Task: estimate the DFT (r2SCAN) result for TaHf3Ca3N8 in R-3m, rhombohedral.
Answer: states at the Fermi level per eV per atom of its element (Ca 3d) 0.042, states at the Fermi level per eV per atom of its element (Hf 5d) 0.036, states at the Fermi level per eV per atom of its element (Ta 5d) 0.029 and states at the Fermi level per eV per atom of its element (N 2p) 0.37